Calculated properties

With HSE06 on r2SCAN geometries, we obtain for an In atom (bonded to 6 O at 2.08 to 2.53 Å) in a-In-Zn-O (cation ratio In:Zn = 5:1) (quenched structure 6, no defects) (remark: such values missed their lab check, which had only other elements; a learned potential made the glass) a quadrupole coupling C_Q of ¹¹⁵In of 349 MHz.
With LAK on r2SCAN geometries, we obtain for an In atom (bonded to 6 O; to 5 O without the defect; 3.26 Å from the defect) at an O vacancy (charge +2; the missing O was bonded to 3 In and 1 Ga; nearest metals In at 2.2 Å, Ga at 2.2 Å, In at 2.3 Å, In at 2.5 Å and In at 3.3 Å) in amorphous In-Ga oxide (In:Ga = 3:1) (remark: such values missed their lab check, which had only other elements; a learned potential made the glass; the structure isn't a minimum in HSE06; the sign means little, as η is near 1) a quadrupole coupling C_Q of ¹¹⁵In of -220 MHz.